- V5Cs2O13 (#5): r²SCAN+U computed smallest direct band-gap energy E_g,dir 0.94 eV
- CrCaF4 (#2): r²SCAN+U volume 14 Å3/atom